First-principles data

## oxygen vacancy in amorphous gallium–zinc oxide (Ga:Zn atomic ratio 2:1), site average, E$_F$ at the conduction-band edge, referenced to ½O$_2$
HSE06 hybrid DFT results
remark: a learned potential made the glass; not checked against measurements
energy of formation for charge state +2: 4.80 eV
energy of formation for charge state 0: 3.83 eV

## SiF$_2$N(CH$_3$)$_2$* on tetragonal MoSi$_2$(110) (Mo/Si termination)
optB88-vdW//rev-vdW-DF2 results
remark: the same calculation in rev-vdW-DF2 missed its lab check
ΔE$_{form}$ against gas-phase CH$_4$, NH$_3$, SiH$_4$, HF and H$_2$: -2.93 eV

## CHCCHC adsorbed on the Rh(111) surface
r²SCAN+rVV10//rev-vdW-DF2 results
remark: the same calculation in rev-vdW-DF2 missed its lab check; the slab's lower magnetic state isn't used
formation energy with CH$_4$(g) and H$_2$(g) as reference states: 4.73 eV

## V_O-2H complex in a-InZnO with In:Zn = 1:5, mean over sites, E$_F$ = E$_{CBM}$, vs. ½O$_2$ and ½H$_2$
DD-PBE0 results
remark: a learned potential made the glass; not checked against measurements
energy of formation for charge state +2: 2.84 eV
energy of formation for charge state 0: 3.30 eV

## atomic H adsorbed on Al-terminated θ-CuAl2(001) precovered with 4.8 N(CH3)2 per nm², 1.46 nm² cell
optB88-vdW//rev-vdW-DF2 results
remark: the same calculation in rev-vdW-DF2 missed its lab check on clean surfaces; the surface itself rearranges; the search may have missed a lower arrangement of the layer
ΔE$_{form}$, H$_2$(g) reference: -0.07 eV
ΔΔE_ads vs. clean surface (positive = weaker binding): 0.07 eV

## interstitial O in amorphous In-Ga-Zn oxide (In:Ga:Zn = 1:3:2), at a site where it rests at charge 0 as a peroxide ion, with O bonded to Ga at 1.87 Å, Zn at 2.05 Å, and O bonded to Zn at 2.07 Å, In at 2.14 Å, Fermi level at the conduction band minimum, against ½O2
HISS results
remark: a learned potential made the glass; not checked against measurements, and a related check on crystals missed; one site in one model
energy of formation for charge state 0: 0.99 eV
energy of formation for charge state -2: -2.05 eV

## interstitial N$_2$ in low-density a-InGaZnO$_4$ (4.75 g/cm³), void-adjacent site where it sits as molecular N$_2$ in charge state 0, one N bonded to Zn at 2.35 Å and the other to no metal, E$_F$ at the CBM, relative to N$_2$ gas
HSE06 hybrid DFT results
remark: a learned potential made the glass; not checked against measurements; without dispersion; one site in one model
energy of formation for charge state 0: -0.10 eV

## RuO(dmpd) adsorbed on Ru(0001), dmpd: 2,4-dimethylpentadienyl
optB88-vdW//rev-vdW-DF2 results
remark: the same calculation in rev-vdW-DF2 missed its lab check
energy of formation from Ru(s), CH$_4$(g), H$_2$O(g) and H$_2$(g): 5.21 eV

## Ta(CH$_3$OH)(CH$_3$O)$_3$N adsorbed on the N-terminated (10$\bar{1}$1) surface of ε-TaN
optB88-vdW//rev-vdW-DF2 results
remark: the same calculation in rev-vdW-DF2 missed its lab check
E$_{form}$ (ref. Ta(s), CH$_4$(g), H$_2$O(g), NH$_3$(g), H$_2$(g)): -3.59 eV

## a Mo vacancy near the interface of h-BN on monolayer MoS2, 3.1 Å into the monolayer MoS2 from interface 2, at a site bonded to 6 S, Fermi level at the VBM of monolayer MoS2, against bcc Mo
HSE06+D3(BJ) results
remark: one site in one model; not converged with the cell's size; a broken-symmetry spin state; a hybrid's energy for a metal is a doubtful reference; not checked against measurements
formation energy for a defect charge of +2: 8.15 eV
formation energy for a defect charge of 0: 7.93 eV

## (O$_2$)_i in amorphous In–Ga–Zn–O (In:Ga:Zn = 2:1:3), at a site beside a void where it rests at charge 0 as a triplet O2 molecule, with O bonded to Zn at 2.32 Å, and O bonded to Zn at 2.35 Å, Fermi level at the conduction band minimum, against O2 gas
HISS results
remark: a learned potential made the glass; not checked against measurements, and a related check on crystals missed; without dispersion; one site in one model
energy of formation for charge state -1: 0.57 eV
energy of formation for charge state -2: -0.73 eV

## Al(CH$_3$)$_3$F adsorbed on the Mo(321) surface
RPBE//rev-vdW-DF2 results
remark: the same calculation in rev-vdW-DF2 missed its lab check; a bond is so stretched that an adsorbate may be little more than its pieces
energy of formation from Al(s), CH$_4$(g), HF(g) and H$_2$(g): 0.02 eV

## CH$_2$NH$_2$* on TiSi$_2$(131) (C54 phase, Si/Ti termination, cell with a < b < c)
RPBE//rev-vdW-DF2 results
remark: the same calculation in rev-vdW-DF2 missed its lab check
E$_{form}$ (ref. CH$_4$(g), NH$_3$(g), H$_2$(g)): 0.83 eV

## interstitial C near SiO$_2$ on the (0001) and (000-1) faces of 4H-SiC, 4.5 Å into the amorphous SiO2 from interface 2, the C face, (000-1), of 4H-SiC against SiO2, bonded to 1 O + 1 Si at charge +2, bonded to 1 O + 2 Si at charge -2, Fermi level at the VBM of 4H-SiC, against graphite
r2SCAN meta-GGA results
remark: one site in one model; includes a wider rearrangement of the stack; not converged with the cell's size; not checked against measurements
formation energy for a defect charge of -2: 10.10 eV

## CCHCHCHCC adsorbed on the Cu(111) surface
r²SCAN+rVV10//rev-vdW-DF2 results
remark: the same calculation in rev-vdW-DF2 missed its lab check
formation energy with CH$_4$(g) and H$_2$(g) as reference states: 10.08 eV

## WO(C$_2$H$_4$)F$_3$ adsorbed on the W(110) surface
rev-vdW-DF2 results
remark: this method missed its lab check
E$_{form}$ (ref. W(s), CH$_4$(g), HF(g), H$_2$O(g), H$_2$(g)): -3.25 eV

## Ir(C$_2$H$_4$) adsorbed on the Ir(111) surface precovered with 3.9 × 10^14 I atoms/cm², 1.03 nm² of surface per periodic cell
rev-vdW-DF2 results
remark: this method missed its lab check on clean surfaces
formation energy w.r.t. Ir(s) + CH$_4$(g) + H$_2$(g): 2.17 eV
ΔΔE_ads vs. clean surface (positive = weaker binding): 0.06 eV

## SiClN(CH$_3$)$_2$ adsorbed on the Si-terminated CoSi$_2$(111) surface
optB88-vdW//rev-vdW-DF2 results
remark: the same calculation in rev-vdW-DF2 missed its lab check
ΔE$_{form}$ against gas-phase CH$_4$, NH$_3$, SiH$_4$, HCl and H$_2$: -0.60 eV

## one added water molecule (whole or as two hydroxyls) in amorphous In-Zn oxide (In:Zn = 1:1), at a site beside a void where it rests at charge 0 as two hydroxyls, with O bonded to Zn at 1.96 Å, In at 2.11 Å, and O bonded to In at 2.22 Å, In at 2.23 Å, In at 2.55 Å, Fermi level at the conduction band minimum, against water vapour
HSE06 (relaxed in HSE06) results
remark: a learned potential made the glass; not checked against measurements, and a related check on crystals missed; without dispersion; one site in one model
energy of formation for charge state 0: -0.94 eV

## adsorbed Mo(NH)F$_2$ on β-phase Mo$_2$N(001) with a mixed Mo–N termination
r²SCAN+rVV10//rev-vdW-DF2 results
remark: the same calculation in rev-vdW-DF2 missed its lab check
energy of formation from Mo(s), HF(g), NH$_3$(g) and H$_2$(g): -3.10 eV

## Ni(CH$_2$CHCH) adsorbed on (110)-oriented, Al/Ni-terminated NiAl after prior adsorption of 6.4 Al(CH$_3$) per nm², 0.94 nm² of surface per periodic cell
RPBE//rev-vdW-DF2 results
remark: the same calculation in rev-vdW-DF2 missed its lab check on clean surfaces; the layer rearranges into a higher form than its reference, and a lower one may exist; an adsorbed state may be short-lived
formation energy w.r.t. Ni(s) + CH$_4$(g) + H$_2$(g): 5.95 eV
ΔΔE_ads vs. clean surface (positive = weaker binding): 1.11 eV

## H interstitial close to the Si(110)/SiO$_2$ interface, 0.2 Å into the Si from interface 1, bonded to 1 Si at charge +1, bonded to 1 Si at charge -1, Fermi level at the VBM of Si, against H2 molecules
HSE06 hybrid DFT results
remark: one site in one model; its depth differs with its charge; not checked against measurements
formation energy for a defect charge of -1: 2.26 eV

## Zn on Al's site near the interface of amorphous Al2O3 on amorphous InGaZn4O7, 0.9 Å into the amorphous Al2O3 from interface 1, at a site bonded to 4 O, Fermi level at the VBM of amorphous InGaZn4O7, against hcp Zn and fcc Al
HSE06 hybrid DFT results
remark: one site in one model; a hybrid's energy for a metal is a doubtful reference; not checked against measurements
formation energy for a defect charge of 0: 6.04 eV
formation energy for a defect charge of -1: 6.67 eV

## CH$_3$CH(CH$_3$)NCHCH on the Ni/Si-terminated (111) surface of NiSi
optB88-vdW//rev-vdW-DF2 results
remark: the same calculation in rev-vdW-DF2 missed its lab check
E$_{form}$ (ref. CH$_4$(g), NH$_3$(g), H$_2$(g)): 2.77 eV